Calculated properties

At the r2SCAN level, Ca3Mg3Te2O12 (R3) shows a density of 4.59 g/cc, an energy relative to competing phases of 46 meV/atom and an atomisation energy per atom of 4.95 eV/atom. According to r2SCAN, C1 Ca1 N5 Na1 (P2/m, no. 10) has a density of 2.10 g/cc, an energy relative to competing phases of 29 meV/atom and an atomisation energy per atom of 4.89 eV/atom. At the r2SCAN level, CsSrF3 (Pm-3m) shows a density of 4.26 g/cc, an energy relative to competing phases of 18 meV/atom and an atomisation energy per atom of 4.69 eV/atom. At the r2SCAN level, La4 O15 Sr1 Ti4 (P321, no. 150) shows a density of 6.09 g/cc, an energy relative to competing phases of 24 meV/atom and an atomisation energy per atom of 6.88 eV/atom.